Relaxed structures from a DFT study of interstitial Ta at the Frank partial of vacancy type in Si (Fd-3m)

They can include metastable forms and reference structures, such as a clean host or a free molecule. Learned potentials proposed many of the starting structures, and made any amorphous part.

The defect in the dipole's cell (Si616Ta, charge -1), relaxed in r2SCAN with forces of up to 0.11 eV/Å left:
617
Lattice="21.269 -20.057 -2.2998 19.0102 20.057 1.6686 0 0 15.3992" pbc="T T T"
Si 34.03 -6.031 -0.586
Si 34.049 -3.629 -0.615
Si 36.283 -2.769 -0.616
Si 31.88 -7.085 -0.529
Si 29.584 -3.497 -0.503
Si 22.993 -13.407 -0.358
Si 23.019 -11.06 -0.362
Si 29.723 -10.631 -0.436
Si 25.245 -10.217 -0.392
Si 25.259 -7.87 -0.391
Si 20.744 -7.299 -0.354
Si 27.439 -6.929 -0.44
Si 20.729 -4.992 -0.351
Si 27.479 -4.582 -0.41
Si 18.603 -1.132 -0.373
Si 18.441 -17.27 -0.335
Si 20.711 -16.527 -0.343
Si 20.74 -14.18 -0.338
Si 16.191 -13.31 -0.301
Si 16.204 -10.948 -0.294
Si 18.487 -10.336 -0.328
Si 18.502 -8.017 -0.335
Si 14.021 -6.872 -0.293
Si 14.038 -4.54 -0.33
Si 16.345 -4.163 -0.345
Si 22.93 -4.217 -0.344
Si 22.773 -1.935 -0.303
Si 11.761 -9.704 -0.196
Si 11.73 -7.319 -0.164
Si 24.892 -1.132 -0.199
Si 24.906 1.14 -0.16
Si 7.356 -6.054 -0.085
Si 27.212 1.325 -0.054
Si 7.389 -3.639 -0.043
Si 9.659 -2.888 -0.048
Si 2.815 -0.388 0.045
Si 7.304 0.429 0.131
Si 9.541 -0.355 0.242
Si 30.767 0.361 1.062
Si 33.002 -0.409 1.202
Si 32.943 -2.84 1.317
Si 13.183 -1.364 1.274
Si 39.7 -0.378 1.309
Si 37.455 0.404 1.286
Si 30.736 -6.358 1.396
Si 30.797 -3.938 1.418
Si 15.462 -1.133 1.431
Si 30.635 2.919 1.36
Si 32.897 3.677 1.367
Si 32.925 6.093 1.407
Si 26.369 -13.279 1.541
Si 26.403 -10.906 1.53
Si 28.582 -9.905 1.489
Si 28.625 -7.52 1.491
Si 24.13 -7.16 1.546
Si 26.328 -3.899 1.533
Si 15.427 1.132 1.527
Si 28.556 7.373 1.488
Si 28.521 9.755 1.519
Si 21.86 -17.291 1.58
Si 24.117 -16.501 1.572
Si 17.321 -14.117 1.616
Si 24.142 -14.14 1.564
Si 19.598 -13.423 1.592
Si 19.626 -11.084 1.593
Si 21.881 -10.325 1.568
Si 15.111 -10.087 1.639
Si 21.9 -7.992 1.568
Si 15.109 -7.743 1.626
Si 17.4 -7.238 1.592
Si 17.42 -4.94 1.581
Si 24.133 -4.831 1.561
Si 19.64 -4.224 1.578
Si 12.966 -3.65 1.594
Si 19.62 -1.918 1.559
Si 21.766 -1.15 1.619
Si 17.535 1.954 1.599
Si 23.958 4.18 1.643
Si 26.265 4.55 1.613
Si 26.273 6.892 1.593
Si 21.782 8.036 1.647
Si 21.795 10.356 1.645
Si 24.077 10.979 1.61
Si 24.091 13.34 1.623
Si 12.836 -10.637 1.711
Si 26.113 -1.606 1.708
Si 21.726 1.151 1.658
Si 23.879 1.905 1.743
Si 17.351 4.234 1.674
Si 12.761 4.426 1.738
Si 19.554 5.008 1.661
Si 19.54 7.315 1.671
Si 14.977 7.817 1.713
Si 15.012 10.178 1.718
Si 17.24 11.049 1.685
Si 17.274 13.402 1.685
Si 19.53 14.188 1.662
Si 19.561 16.537 1.671
Si 21.833 17.287 1.661
Si 8.412 -6.993 1.824
Si 10.657 -6.364 1.785
Si 10.661 -3.948 1.835
Si 12.79 6.802 1.756
Si 10.564 10.577 1.783
Si 3.972 -3.556 1.911
Si 6.242 -2.808 1.899
Si 3.989 2.786 1.946
Si 10.687 3.14 1.933
Si 6.223 3.641 1.937
Si 6.239 6.03 1.914
Si 8.413 7.029 1.884
Si 6.189 -0.398 2.031
Si 27.722 0.108 1.977
Si 3.952 0.397 1.983
Si 10.56 0.675 2.223
Si 29.744 -0.68 2.934
Si 12.603 -0.117 3.139
Si 34.059 -3.639 3.25
Si 36.287 -2.776 3.235
Si 36.323 -0.383 3.204
Si 34.09 0.418 3.161
Si 31.874 -7.074 3.318
Si 34.036 -6.033 3.27
Si 29.596 -3.144 3.276
Si 34.035 2.832 3.275
Si 36.304 3.577 3.266
Si 29.629 3.978 3.328
Si 31.869 7.032 3.348
Si 29.719 -10.619 3.409
Si 27.492 -6.821 3.427
Si 27.527 -4.445 3.437
Si 16.462 -1.896 3.374
Si 14.215 1.589 3.445
Si 29.626 6.4 3.381
Si 18.44 -17.269 3.516
Si 20.712 -16.524 3.507
Si 20.743 -14.174 3.512
Si 22.999 -13.393 3.492
Si 16.185 -13.316 3.548
Si 23.034 -11.042 3.487
Si 18.483 -10.34 3.522
Si 25.265 -10.179 3.46
Si 18.5 -8.021 3.514
Si 25.302 -7.82 3.462
Si 20.741 -7.302 3.495
Si 20.735 -4.995 3.498
Si 14.037 -4.541 3.52
Si 16.344 -4.165 3.506
Si 22.938 -4.226 3.492
Si 22.77 -1.945 3.547
Si 18.607 -1.133 3.476
Si 18.554 1.168 3.52
Si 27.326 3.669 3.549
Si 25.178 7.766 3.523
Si 25.172 10.113 3.522
Si 27.444 10.678 3.46
Si 16.2 -10.954 3.556
Si 14.02 -6.875 3.556
Si 24.882 -1.132 3.615
Si 20.7 1.935 3.574
Si 13.962 3.875 3.638
Si 20.653 4.242 3.579
Si 16.152 4.828 3.61
Si 22.874 4.954 3.569
Si 16.145 7.156 3.629
Si 22.888 7.255 3.565
Si 18.374 8 3.6
Si 18.393 10.333 3.605
Si 13.869 10.9 3.648
Si 20.649 11.098 3.576
Si 13.903 13.279 3.639
Si 20.676 13.437 3.582
Si 16.131 14.148 3.614
Si 22.954 14.139 3.555
Si 16.155 16.511 3.607
Si 18.411 17.302 3.598
Si 11.759 -9.708 3.652
Si 11.729 -7.321 3.684
Si 24.851 1.137 3.699
Si 11.655 7.489 3.698
Si 11.703 9.873 3.7
Si 7.355 -6.05 3.763
Si 7.388 -3.636 3.806
Si 9.658 -2.885 3.802
Si 27.13 1.373 3.839
Si 9.555 6.304 3.807
Si 2.812 -0.389 3.896
Si 0.568 0.39 3.875
Si 7.36 2.86 3.866
Si 9.538 3.88 3.853
Si 7.306 0.428 3.982
Si 9.544 -0.352 4.093
Si 30.734 0.366 4.941
Si 13.182 -1.363 5.121
Si 32.968 -0.415 5.057
Si 37.455 0.404 5.143
Si 30.728 -6.322 5.234
Si 30.754 -3.893 5.198
Si 32.918 -2.852 5.169
Si 39.699 -0.378 5.162
Si 30.621 2.912 5.217
Si 32.889 3.664 5.216
Si 28.583 -9.9 5.34
Si 28.633 -7.514 5.338
Si 15.461 -1.133 5.276
Si 32.921 6.083 5.256
Si 28.554 7.356 5.329
Si 21.861 -17.29 5.428
Si 24.118 -16.499 5.421
Si 24.143 -14.138 5.412
Si 19.598 -13.421 5.44
Si 26.37 -13.275 5.389
Si 19.629 -11.082 5.441
Si 26.407 -10.9 5.379
Si 21.885 -10.321 5.416
Si 21.907 -7.987 5.414
Si 17.4 -7.238 5.442
Si 24.137 -7.149 5.391
Si 17.423 -4.94 5.43
Si 24.138 -4.82 5.405
Si 19.644 -4.226 5.426
Si 26.328 -3.87 5.381
Si 12.965 -3.649 5.442
Si 19.62 -1.92 5.41
Si 15.43 1.132 5.37
Si 17.538 1.955 5.438
Si 26.265 6.906 5.445
Si 28.522 9.745 5.364
Si 17.32 -14.116 5.465
Si 15.11 -10.087 5.488
Si 15.109 -7.743 5.475
Si 26.087 -1.579 5.548
Si 21.765 -1.153 5.469
Si 21.702 1.148 5.512
Si 17.352 4.234 5.522
Si 23.949 4.179 5.495
Si 26.251 4.571 5.468
Si 19.554 5.009 5.507
Si 19.54 7.316 5.518
Si 21.781 8.037 5.493
Si 21.795 10.357 5.493
Si 17.241 11.049 5.536
Si 24.077 10.979 5.454
Si 24.091 13.341 5.469
Si 17.273 13.402 5.536
Si 19.529 14.187 5.513
Si 19.559 16.537 5.521
Si 21.832 17.286 5.512
Si 12.836 -10.637 5.559
Si 10.657 -6.364 5.633
Si 23.846 1.905 5.603
Si 12.763 4.424 5.59
Si 12.792 6.801 5.609
Si 14.977 7.817 5.563
Si 15.011 10.179 5.568
Si 10.559 10.587 5.629
Si 8.412 -6.991 5.669
Si 10.661 -3.948 5.684
Si 6.243 -2.808 5.749
Si 8.41 7.035 5.731
Si 3.973 -3.557 5.761
Si 27.695 0.137 5.838
Si 3.951 0.396 5.833
Si 3.99 2.786 5.796
Si 10.686 3.138 5.783
Si 6.223 3.642 5.787
Si 6.238 6.031 5.763
Si 6.19 -0.397 5.881
Si 10.562 0.675 6.076
Si 29.708 -0.664 6.825
Si 12.608 -0.116 6.991
Si 34.068 0.42 7.014
Si 34.032 -6.031 7.123
Si 34.051 -3.636 7.1
Si 29.586 -3.129 7.1
Si 36.282 -2.774 7.088
Si 36.307 -0.381 7.055
Si 34.029 2.834 7.128
Si 36.3 3.578 7.115
Si 31.864 -7.048 7.161
Si 16.457 -1.895 7.222
Si 29.626 3.979 7.187
Si 29.624 6.402 7.231
Si 31.867 7.032 7.195
Si 23.001 -13.391 7.34
Si 23.036 -11.04 7.335
Si 29.719 -10.613 7.26
Si 25.265 -10.176 7.307
Si 25.304 -7.817 7.306
Si 20.745 -7.299 7.342
Si 27.493 -6.815 7.271
Si 20.74 -4.992 7.347
Si 27.531 -4.437 7.28
Si 22.945 -4.222 7.34
Si 18.6 -1.132 7.322
Si 14.226 1.587 7.295
Si 27.442 10.682 7.301
Si 18.443 -17.267 7.362
Si 20.715 -16.522 7.354
Si 20.745 -14.172 7.359
Si 16.187 -13.311 7.397
Si 16.203 -10.949 7.404
Si 18.486 -10.336 7.37
Si 18.503 -8.018 7.363
Si 14.02 -6.871 7.404
Si 14.037 -4.539 7.368
Si 16.343 -4.163 7.352
Si 22.771 -1.941 7.399
Si 18.535 1.169 7.369
Si 20.676 1.939 7.421
Si 27.318 3.696 7.398
Si 20.648 4.246 7.428
Si 22.867 4.961 7.419
Si 22.884 7.26 7.414
Si 25.17 7.782 7.372
Si 25.169 10.124 7.37
Si 20.65 11.097 7.425
Si 20.677 13.437 7.432
Si 22.955 14.137 7.405
Si 11.761 -9.7 7.499
Si 11.73 -7.317 7.533
Si 24.883 -1.125 7.472
Si 13.967 3.871 7.487
Si 16.155 4.827 7.459
Si 16.148 7.156 7.479
Si 11.652 7.494 7.546
Si 18.377 7.999 7.451
Si 11.697 9.882 7.549
Si 18.394 10.332 7.454
Si 13.869 10.899 7.501
Si 13.903 13.276 7.493
Si 16.128 14.146 7.466
Si 16.155 16.509 7.462
Si 18.412 17.303 7.451
Si 7.356 -6.053 7.613
Si 24.829 1.144 7.555
Si 7.39 -3.639 7.656
Si 9.659 -2.888 7.651
Si 2.814 -0.389 7.747
Si 0.567 0.39 7.726
Si 27.1 1.409 7.686
Si 7.361 2.861 7.714
Si 9.539 3.884 7.701
Si 9.554 6.31 7.655
Si 7.306 0.429 7.831
Si 9.543 -0.355 7.942
Si 32.952 -0.401 8.925
Si 30.689 0.331 8.865
Si 30.767 -3.879 9.013
Si 32.933 -2.83 9.029
Si 13.185 -1.363 8.973
Si 39.694 -0.377 9.011
Si 37.446 0.405 8.991
Si 30.714 -6.322 9.093
Si 15.464 -1.134 9.13
Si 30.615 2.914 9.08
Si 32.884 3.672 9.066
Si 32.921 6.091 9.105
Si 26.369 -13.275 9.239
Si 26.403 -10.902 9.227
Si 28.579 -9.899 9.192
Si 28.621 -7.509 9.189
Si 24.142 -7.145 9.238
Si 26.351 -3.864 9.232
Si 15.431 1.131 9.227
Si 28.549 7.385 9.167
Si 28.52 9.763 9.207
Si 21.861 -17.289 9.277
Si 24.117 -16.499 9.27
Si 17.328 -14.106 9.313
Si 24.142 -14.138 9.262
Si 19.604 -13.415 9.288
Si 19.633 -11.076 9.289
Si 21.889 -10.317 9.263
Si 15.116 -10.077 9.336
Si 21.911 -7.983 9.261
Si 15.112 -7.736 9.323
Si 17.403 -7.233 9.289
Si 17.422 -4.936 9.278
Si 24.152 -4.813 9.253
Si 19.641 -4.222 9.27
Si 12.966 -3.649 9.293
Si 19.61 -1.917 9.258
Si 21.753 -1.145 9.309
Si 17.539 1.954 9.297
Si 23.944 4.191 9.346
Si 26.245 4.601 9.312
Si 26.26 6.929 9.29
Si 21.782 8.036 9.346
Si 21.796 10.356 9.345
Si 24.077 10.978 9.308
Si 24.091 13.339 9.321
Si 12.841 -10.623 9.406
Si 26.127 -1.568 9.387
Si 21.678 1.156 9.356
Si 23.815 1.919 9.446
Si 17.352 4.233 9.374
Si 12.765 4.422 9.436
Si 19.554 5.008 9.361
Si 19.541 7.315 9.37
Si 14.979 7.818 9.414
Si 15.013 10.179 9.419
Si 17.242 11.049 9.386
Si 17.273 13.402 9.387
Si 19.53 14.187 9.363
Si 19.56 16.537 9.372
Si 21.833 17.286 9.362
Si 8.413 -6.992 9.522
Si 10.658 -6.363 9.484
Si 10.661 -3.947 9.534
Si 12.794 6.798 9.454
Si 10.558 10.604 9.479
Si 3.974 -3.558 9.611
Si 6.244 -2.81 9.598
Si 3.99 2.788 9.645
Si 10.689 3.138 9.63
Si 6.224 3.645 9.636
Si 6.24 6.036 9.612
Si 8.411 7.041 9.581
Si 6.191 -0.399 9.73
Si 27.698 0.189 9.658
Si 3.955 0.397 9.681
Si 10.562 0.673 9.923
Si 29.642 -0.542 10.846
Si 12.606 -0.117 10.84
Si 36.279 -2.772 10.939
Si 36.306 -0.378 10.91
Si 34.069 0.432 10.873
Si 31.873 -7.079 10.997
Si 34.029 -6.026 10.978
Si 34.045 -3.624 10.962
Si 29.639 -3.281 10.978
Si 34.041 2.854 10.972
Si 36.311 3.586 10.961
Si 29.623 4.056 11.008
Si 31.874 7.053 11.042
Si 29.724 -10.629 11.101
Si 27.47 -6.874 11.145
Si 27.517 -4.513 11.132
Si 16.46 -1.894 11.076
Si 14.22 1.588 11.146
Si 29.62 6.45 11.065
Si 18.442 -17.265 11.213
Si 20.713 -16.523 11.205
Si 20.742 -14.174 11.21
Si 22.997 -13.397 11.19
Si 16.218 -13.273 11.246
Si 23.028 -11.047 11.185
Si 18.5 -10.32 11.219
Si 25.256 -10.194 11.159
Si 18.509 -8.005 11.211
Si 25.282 -7.839 11.16
Si 20.749 -7.292 11.189
Si 20.735 -4.987 11.193
Si 14.038 -4.539 11.219
Si 16.346 -4.163 11.203
Si 22.935 -4.211 11.171
Si 22.757 -1.932 11.238
Si 18.604 -1.131 11.177
Si 18.545 1.169 11.229
Si 27.317 3.746 11.238
Si 25.174 7.776 11.233
Si 25.171 10.12 11.226
Si 27.443 10.68 11.156
Si 16.221 -10.922 11.254
Si 14.022 -6.872 11.255
Si 24.873 -1.127 11.278
Si 20.688 1.938 11.287
Si 13.965 3.872 11.338
Si 20.649 4.245 11.282
Si 16.154 4.826 11.31
Si 22.869 4.959 11.275
Si 16.147 7.155 11.329
Si 22.886 7.259 11.269
Si 18.376 7.998 11.301
Si 18.394 10.332 11.305
Si 20.65 11.097 11.276
Si 13.901 13.281 11.347
Si 20.677 13.436 11.282
Si 16.129 14.148 11.316
Si 22.955 14.137 11.256
Si 16.153 16.511 11.312
Si 18.41 17.303 11.3
Si 11.761 -9.702 11.352
Si 11.731 -7.317 11.384
Si 24.794 1.146 11.39
Si 11.654 7.488 11.389
Si 11.702 9.875 11.386
Si 13.869 10.901 11.35
Si 7.356 -6.053 11.464
Si 7.389 -3.638 11.506
Si 9.659 -2.887 11.502
Si 27.049 1.47 11.462
Si 9.539 3.879 11.549
Si 9.556 6.303 11.499
Si 2.814 -0.389 11.593
Si 0.57 0.392 11.571
Si 7.361 2.859 11.563
Si 7.307 0.428 11.68
Si 9.544 -0.354 11.792
Si 30.747 0.728 12.608
Si 13.182 -1.363 12.824
Si 32.908 -0.346 12.772
Si 37.461 0.408 12.835
Si 30.731 -6.421 12.94
Si 30.817 -4.037 12.923
Si 32.89 -2.814 12.874
Si 39.703 -0.378 12.857
Si 30.687 3.131 12.905
Si 32.954 3.764 12.909
Si 28.581 -9.944 13.038
Si 28.622 -7.574 13.039
Ta 28.557 -2.299 13.01
Si 15.46 -1.133 12.98
Si 32.962 6.151 12.954
Si 28.553 7.373 13.032
Si 21.858 -17.292 13.128
Si 24.116 -16.504 13.12
Si 24.138 -14.145 13.112
Si 19.605 -13.416 13.141
Si 26.367 -13.289 13.088
Si 19.63 -11.076 13.141
Si 26.397 -10.92 13.078
Si 21.886 -10.319 13.116
Si 21.899 -7.982 13.113
Si 17.405 -7.233 13.141
Si 24.131 -7.152 13.09
Si 17.424 -4.936 13.13
Si 24.088 -4.814 13.106
Si 19.645 -4.221 13.123
Si 26.309 -3.926 13.072
Si 12.966 -3.649 13.143
Si 19.62 -1.916 13.111
Si 15.428 1.132 13.077
Si 17.536 1.955 13.149
Si 28.522 9.756 13.065
Si 17.328 -14.105 13.164
Si 15.118 -10.078 13.188
Si 15.113 -7.736 13.175
Si 26.035 -1.552 13.237
Si 21.765 -1.146 13.168
Si 21.702 1.154 13.225
Si 17.351 4.234 13.225
Si 23.953 4.18 13.198
Si 26.255 4.578 13.184
Si 19.553 5.008 13.212
Si 26.266 6.912 13.155
Si 19.541 7.315 13.221
Si 21.782 8.038 13.198
Si 21.796 10.357 13.196
Si 17.241 11.049 13.236
Si 24.078 10.979 13.16
Si 24.092 13.34 13.172
Si 17.274 13.401 13.235
Si 19.53 14.186 13.212
Si 19.56 16.537 13.22
Si 21.833 17.285 13.211
Si 12.842 -10.625 13.261
Si 10.658 -6.365 13.335
Si 27.746 0.201 13.349
Si 23.851 1.905 13.321
Si 12.762 4.424 13.287
Si 12.79 6.802 13.304
Si 14.977 7.815 13.262
Si 15.012 10.176 13.267
Si 10.565 10.582 13.315
Si 8.413 -6.993 13.373
Si 10.662 -3.949 13.384
Si 6.244 -2.808 13.449
Si 8.414 7.03 13.425
Si 3.973 -3.557 13.46
Si 3.952 0.396 13.53
Si 3.99 2.786 13.494
Si 10.685 3.138 13.481
Si 6.223 3.641 13.484
Si 6.239 6.029 13.459
Si 6.19 -0.398 13.579
Si 10.56 0.674 13.775
Si 29.812 -0.469 14.345
Si 36.322 -0.377 14.746
Si 12.604 -0.116 14.692
Si 34.093 0.441 14.696
Si 34.041 2.859 14.823
Si 36.311 3.587 14.815
Si 16.459 -1.895 14.925
Si 29.641 4.034 14.895
Si 29.628 6.436 14.942
Si 31.878 7.05 14.899
Si 14.219 1.589 14.997
Si 27.444 10.678 15.008
Si 18.543 1.168 15.078
Si 20.686 1.937 15.138
Si 27.346 3.649 15.085
Si 20.651 4.244 15.132
Si 22.872 4.957 15.122
Si 22.887 7.257 15.117
Si 25.175 7.775 15.084
Si 25.171 10.119 15.077
Si 20.65 11.098 15.126
Si 20.677 13.437 15.132
Si 22.955 14.138 15.106
Si 18.413 17.303 15.149
Si 13.963 3.874 15.187
Si 16.153 4.827 15.16
Si 16.146 7.155 15.179
Si 11.652 7.493 15.242
Si 18.375 7.999 15.151
Si 11.699 9.88 15.241
Si 18.394 10.332 15.155
Si 13.871 10.898 15.199
Si 13.905 13.274 15.191
Si 16.129 14.147 15.163
Si 16.155 16.511 15.16
Si 0.569 0.389 15.422
Si 7.359 2.86 15.413
Si 9.538 3.882 15.4
Si 9.555 6.307 15.353
